Computed values

monoclinic gallium oxide hydroxide (GaO(OH)) [Cm] was studied in r2SCAN meta-GGA, where its maximum thickness-shear electromechanical coupling coefficient k² equals 1.6 %, its largest transverse piezoelectric stress coefficient e31,f of a film clamped in plane equals 0.49 C/m2 and its largest ratio of the squared effective piezoelectric coefficient e31,f to the absolute permittivity equals 2.1 GPa.

Within r2SCAN+rVV10, hexagonal As1 K1 Ni1 [P63/mmc] is found to have a calculated density of 4.13 g/cm^3, a signed distance to the hull of all other phases (positive above) of 167 meV per atom, a cohesive energy E_c of 3.23 eV atom⁻¹ and an electronic DOS g(E_F) of 0.92 per eV per atom.

Within r2SCANh, trigonal Ga1 Ge1 H1 Sr1 [P3m1] is found to have a magnetic moment per atom of 0.00 Bohr magnetons per atom.

Ce2Re3Si5 [P4/mnc] was studied in r2SCAN meta-GGA, where its volume equals 17.0 Å^3/atom.